Q: What does B2GP-PLYP-D3(BJ)//ωB97X-D3(BJ) give for the gas-phase dissociative electron attachment e⁻ + LaH(iPr)2 → LaH(iPr)⁻ (rearranged) + iPr (remark: not checked against measurements)?
A: The thermochemical threshold at 0 K is 1.94 eV.

Task: estimate the PBEsol on r2SCAN geometries result for interstitial Ni in amorphous Zn2SiO4 (Fermi level at mid-gap) (remark: not checked against measurements; a learned potential made the glass).
Answer: stable charge state q 2 e

Task: estimate the r2SCAN+rVV10 result for tetragonal (P42/nmc) ZrO2 with Y on 3.12% of the cation sites and H on 1.56% of the anion sites (stress-free, one quasi-random Zr31YO63H cell) (remark: not checked against measurements).
Answer: minimum pseudocubic lattice parameter 5.088 Å, intermediate pseudocubic lattice constant 5.088 Å and largest pseudocubic lattice parameter 5.202 Å

Q: What does HSE give for a complex of a Ge-for-La substitution and interstitial O (Ge_{La}–O_{i}) in hexagonal lanthanum sesquioxide (charge 0, spin 1/2, about C1 symmetry, nucleus: O with 1 Ge at 1.76 Å and 3 La at 2.55 to 3.11 Å, part of the defect, 2.19 Å from the atom with the most spin) (remark: this charge is never the stable one)?
A: The isotropic hyperfine interaction with the oxygen-17 nucleus is -68.9 MHz, the anisotropic ¹⁷O hyperfine coupling constant b (A∥ = a + 2b) is -64.9 MHz, the oxygen-17 quadrupole coupling constant (QCC) is 6.20 MHz, the EFG asymmetry (V_xx − V_yy)/V_zz is 0.57, the Voronoi atomic spin population ρ is 0.395 electrons and the PAW-sphere s spin population of the atom is 0.011 electrons.

Task: estimate the rev-vdW-DF2 result for Al(CH3)2F adsorbed on the ZrAl3(110) surface, D0₂₃ structure, Al-terminated (remark: some starts fell apart, so it may be short-lived).
Answer: change in zero-point energy upon adsorption 0.02 eV, adsorbate net charge from Bader charge analysis -1.11 e, ΔWF on adsorption, 1.47 nm² per adsorbate -0.07 eV and highest-frequency harmonic mode of the adsorbate 3001 1/cm

Q: What does r²SCAN give for trinickel silicide (Ni3Si) (Pm-3m, #221) (L12 structure, in shear on (111) along [11-2], other stresses relaxed)?
A: The linear-elastic shear modulus is 102 GPa.

Task: estimate the ωB97M-V//r2SCAN+rVV10 with a CCSD(T) cluster correction result for the etch step (*O)3Si(OH) + FNO(g) → (*O)3SiF + OH(NO)(g) (FNO replacing OH) on amorphous SiO2 with 4.1 OH per nm² (at a site where one Si atom starts bonded to O at 1.59, O at 1.61, O at 1.64, O at 1.65 Å, 1.45 nm² cell) (remark: r2SCAN+rVV10 missed its lab check on barriers; a lower path may exist; one patch of a glass that a learned potential made; one site of one small amorphous model; the saddle may be that of another motion; the surface is metastable, as it has a lower form).
Answer: energy barrier from the adsorbed state 0.78 eV and energy of the transition state relative to the isolated reactants 0.32 eV

Q: What does ωB97M-V/C-PCM//B3LYP-D4 give for aqueous Sn-O scission with the HF/H3O⁺ pair as the etchant (Sn(OH)F2-OSn(OH)3 cluster for SnO2) (3 further explicit waters, etchant at 1 mol/L, its parts already together, a path on which the metal first binds the new group) (remark: this method missed its lab check; includes the metal's uptake of water; the metal may hold too few waters; forms with a further bridge, which can be much lower, were left out)?
A: The ΔG(separated reactants → reactant complex) at 25 °C is -161.4 kJ/mol, the Gibbs energy with respect to the infinitely separated reactants of the intermediate with the bond intact and a new group other than water coordinated to the metal at 25 °C is -192.9 kJ/mol, the ΔG(isolated reactants → transition state 2) for cleavage of the Sn–O bond at 25 °C is -132.2 kJ/mol and the relative Gibbs energy of the post-reaction complex (25 °C, separated reactants as zero) is -184.2 kJ/mol.

Task: estimate the HSE result for a single H trapped at an O vacancy in amorphous In–Nb–O with an In:Nb cation ratio of 5:1 (mean over sites, Fermi level at the conduction band minimum, against ½O2 and ½H2) (remark: a learned potential made the glass; not checked against measurements; single trapped electrons weren't searched, and may be lower in hybrids).
Answer: E_f (q = +1) 3.04 eV

Task: estimate the TASK on r2SCAN geometries result for InGaZnO4 (R3m) with S on 2.78% of the O sites (1.4×10²¹ cm⁻³) (crystal with Ga and Zn in separate layers, periodic array of neutral dopants, site beside 1 Ga and 3 Zn, at the undoped r2SCAN lattice, site symmetry m, no spin-orbit coupling) (remark: not checked against measurements; another form is close in energy, and other methods may prefer it).
Answer: shift of the valence band maximum on doping, referenced to the host atomic cores 0.243 eV, VBM spectral weight 60 %, S character of the VBM 21 %, CBM energy of the doped crystal relative to the pristine CBM, after alignment at the host cores 0.082 eV, spectral weight retained by the conduction band edge 97 % and CBM weight on S 1.2 %

Q: What does rev-vdW-DF2 give for the elementary reaction MoOCl4(ads) + SiCl3(ads) → MoOCl3(ads) + SiCl4(ads) on Mo/Si-terminated tetr-MoSi2(110)?
A: The d(Mo–Cl) at the transition state for the bond being cleaved is 3.82 Å, the Cl-Si bond length in the transition state (forming bond) is 3.31 Å, the abs(ν_imag) at the TS, rigid slab is 47 1/cm, the net charge on the adsorbate at the saddle point (Bader partitioning) is -1.91 e and the zero-point energy correction to the forward activation energy is 0.01 eV.

Q: What does HSE give for a complex of a Ge-for-Al substitution and a N-for-O substitution (Ge_{Al}–N_{O}) in corundum (aluminum(III) oxide) (charge -1, spin 1/2, about C1 symmetry, nucleus: N with 1 Ge at 1.79 Å and 3 Al at 1.84 to 1.93 Å, part of the defect, 1.79 Å from the atom with the most spin) (remark: this charge is never the stable one)?
A: The isotropic hyperfine parameter A_iso of ¹⁴N is 27.2 MHz, the nitrogen-14 anisotropic hyperfine parameter (A∥ − a)/2 is 5.63 MHz, the ¹⁴N NQCC is 1.93 MHz, the EFG asymmetry (V_xx − V_yy)/V_zz is 0.46, the Voronoi atomic spin population ρ is 0.098 electrons and the PAW-sphere s spin population of the atom is 0.010 electrons.

Q: What does r²SCAN give for a complex of a Ca-for-Ga substitution and a H interstitial (Ca_{Ga}–H_{i}) in β-gallium sesquioxide (C2/m, #12) (charge 0, on the Ga site with 6 O at 1.94 to 2.07 Å) (remark: such values missed their lab check)?
A: The average initial-state O 1s core-level shift (CLS, binding-energy scale) from pristine bulk for 2 atoms in the shell 3.1 Å from the defect center, higher in value of the shell's 2 environments is 0.44 eV, the initial-state chemical shift of the oxygen 1s binding energy for one atom 3.4 Å from the centre of the defect, referenced to the perfect lattice is 0.20 eV, the initial-state chemical shift of the oxygen 1s binding energy for one atom 3.5 Å from the centre of the defect, referenced to the perfect lattice is 0.04 eV and the initial-state chemical shift of the oxygen 1s binding energy for one atom 3.8 Å from the centre of the defect, referenced to the perfect lattice is -0.52 eV.

Q: What does DD-r2SCAN give for a complex of a Hf-for-Al substitution and a Zr-for-Al substitution (Hf_{Al}–Zr_{Al}) in wurtzite aluminium nitride (P63mc, #186) (in its lowest form at each charge) (remark: not checked against measurements)?
A: The defect relaxation volume for q = 0 is 17.8 Å³, the rate of change of formation energy with (001) in-plane biaxial tensile strain at charge 0 is -546 meV/% and the formation energy change per unit tensile strain under [100] uniaxial stress, defect charge 0 is -195 meV/%.

Task: estimate the rev-vdW-DF2 result for SiHI2 adsorbed on the Ni/Si-terminated (111) surface of NiSi precovered with 1.9 dmap per nm² (1.54 nm² cell, dmap: 1-dimethylamino-2-propoxide) (remark: the layer has a lower arrangement that the search missed).
Answer: adsorbate net charge from Bader charge analysis -0.43 e, Δφ on adsorption 0.59 eV and highest-frequency harmonic mode of the adsorbate 2120 1/cm

Task: estimate the rev-vdW-DF2 result for the formation of 2 NH2* from N2H4* on Ir(111) with acac preadsorbed at an areal density of 3.1 nm⁻² (1.61 nm² cell, acac: acetylacetonate) (remark: this method missed its lab check on clean surfaces' barriers; the layer has a lower arrangement that the search missed; the search may have missed a lower arrangement of the layer; the clean surface's cell may differ in width).
Answer: E_TS(covered) − E_TS(clean), both relative to the gas phase 0.48 eV